Simulation summary

With HSE, we obtain for the (100) facet of nickel niobium oxide (NiNbO4) in #12 (11.4 Å thin film) a WF of 7.01 eV. Calculations on the (11-20) facet of intermetallic CoNi2Cu in #166 (6.2 Å thin film) with HSE yield a WF of 4.21 eV. With HSE, we obtain for the (100) facet of yttrium tin selenide (Y5SnSe4) in #87 (4.6 Å thin film) (remark: doubtful) a WF of 2.85 eV. With vdW-DF-cx, we obtain for a (100) film of ordered Hf0.5Zr0.5TaSi (~8 Å thick, outermost Ta replaced by Ti) a WF of 3.55 eV. Calculations on the (10-11) surface of CaMg3 in P63/mmc (3.9 Å film) with GGA-PBEsol yield a WF of 3.21 eV. Calculations on the (100) facet of magnesium platinum silver oxide (Mg2PtAg3O6) in #12 (7.6 Å thin film) with mBEEF yield a WF of 5.75 eV. With r²SCAN, we obtain for the (010) surface of MnSnSb2O8 in Cmmm (3.4 Å film) (remark: not the ground state) a WF of 5.82 eV. With r²SCAN, we obtain for the (11-20) facet of Sc4C2F in #166 (6.6 Å thin film) a WF of 3.06 eV.